Calculated properties

- GaPdLa in #157, Al substituting for Ga, 1 of 9 replaced: PET-OMAD-S (machine-learned potential) substitution energy 0.1 eV
- Ga2ZnAu2 in #164: DFT (PBEsol) density of states within about 0.2 eV of the Fermi level 0.271 states/eV per atom
- CoMnCaBaO5 in #139: r2SCAN meta-GGA volume 12 Å³ per atom
- Al4TaHf in #216, neutral Hf vacancy, 48-site supercell: HSEsol density of states within about 0.4 eV of the Fermi level 0.311 states/eV per atom
- In2Y6N in #225, (111) face, thickness t = 22.1 Å: WC theoretical band gap 0.0 eV
- SnNi2Sb in #187, neutral Sb vacancy, 32-site supercell: r2SCAN meta-GGA mean outward shift of the defect site's first shell of neighbours 0.082 Å, largest shift of a host atom 0.087 Å
- Zn2Cd2S3Te in #156, P substituting for Te (next to 1 Cd and 3 Zn), 1 of 6 replaced: r2SCAN meta-GGA theoretical gap between filled and empty levels 0.000 eV
- Au3Co2Hf3 in #189, (10-10) face, thickness t = 12.0 Å: vdW-DF-C09 density of states within about 0.2 eV of the Fermi level 0.618 states/eV per atom
- Al2Te5 in #12, freestanding sheet, N = 2 layers: vdW-DF-C09 electron affinity 3.6 eV
- α-quartz silicon dioxide: HSE06 hybrid DFT theoretical widest gap near the Fermi level 7.693 eV, theoretical gap between filled and empty levels 7.693 eV [measured: band gap 8.9 eV (hexagonal, direct)]
- In2Al4P5Sb in Cm: HSE06 hybrid DFT theoretical widest gap near the Fermi level 1.063 eV, theoretical gap between filled and empty levels 1.063 eV
- Ni2PdCo3 in #123, (110) face, thickness t = 3.5 Å: EAM (force field) surface energy 1.9 J/m²
- hexagonal GeSb4Te7 in P-3m1, B substituting for Sb (site 2 of 2), 1 in 12: HSE06 hybrid DFT theoretical widest gap near the Fermi level 0.457 eV, theoretical gap between filled and empty levels 0.457 eV [measured: GeSb4Te7 (amorphous): optical gap 0.5 eV (film, optical transmission)]
- Sn2Pd3Sc2 in #160: PET-OMat-S (machine-learned potential) (remark: without LO-TO splitting) top optical phonon 219 cm⁻¹
- LuRb3F6 in #12, (010) face, thickness t = 9.9 Å: r2SCAN meta-GGA surface energy 0.3 J/m²
- Mo8Ti in #139: PET-OMat-S (machine-learned potential) lowest optical phonon at the zone centre (negative if imaginary) 140.4 cm⁻¹
- Ni6TiGe6 in #191, (10-11) face, thickness t = 3.8 Å: DFT (PBEsol) net moment 0.0 μB per atom
- Th3P4-type La3Te4: r2SCAN+SOC density of states within about 0.4 eV of the Fermi level 0.785 states/eV per atom
- NiPtO2 in #166, (11-20) face, thickness t = 8.5 Å: PBEsol+DMFT (remark: not the ground state) largest lasting moment of a d shell in the paramagnet 1.770 μB, largest instantaneous moment of a d shell 1.853 μB
- AlPd4 in #198, (001) face, thickness t = 9.9 Å: r2SCAN meta-GGA density of states within about 0.2 eV of the Fermi level 0.466 states/eV per atom
- Fe7PdB4 in Amm2, far pair: SCAN+rVV10 density of states within about 0.4 eV of the Fermi level 0.461 states/eV per atom, spin polarisation near the Fermi level -42.14 %, net spin moment of the cell 32.83 μB, largest spin moment on one atom 2.630 μB
- PdAu2Zn6 in C2/m, (100) surface, 8.3 Å film: HISS (remark: doubtful) work function 4.1 eV
- ZnNiY2 in #225, Co substituting for Ni, 1 of 8 replaced: DFT (PBEsol) density of states within about 0.4 eV of the Fermi level 0.700 states/eV per atom
- Tl2ScRbCl6 in #146, Zn substituting for Tl (site 1 of 2), x_Zn = 12.5%: r2SCAN meta-GGA net spin moment of the cell 0.997 μB, largest spin moment on one atom 0.256 μB